First-principles data

Compound & Case & Functional & V/N [Å^3/atom] \\
\hline
rhombohedral double perovskite Ba$_2$BiTaO$_6$ & 6 GPa & PET-OMAD-S (machine-learned potential) & 14.9 \\